DFT results

La4Ag2MgGa in R-3m | PET-OMat-S (machine-learned potential) | formation enthalpy -0.30 eV atom⁻¹
AlGa3Sb2As2 in R3m | DFT-LDA | formation enthalpy -0.23 eV atom⁻¹
Pt5CuZn4 in P4/mmm | MS0 (remark: doubtful: it includes the strain energy of another functional's geometry) | formation enthalpy -0.48 eV atom⁻¹
Mn3FeSn2F12 in C2 | DFT (PBEsol) | formation enthalpy -2.14 eV atom⁻¹
Ta2NbSiC4 in P3m1 | r2SCAN+rVV10 (remark: doubtful: it includes the strain energy of another functional's geometry) | formation enthalpy -0.07 eV atom⁻¹
WPt4 in I4/m | DFT (PBEsol) | formation enthalpy -0.28 eV atom⁻¹
Ag3NbO4 in I-42m | r2SCAN meta-GGA | formation enthalpy -1.27 eV atom⁻¹
Zr3TaAu8 in Immm | HSE06 hybrid DFT (remark: doubtful: it includes the strain energy of another functional's geometry) | formation enthalpy -0.42 eV atom⁻¹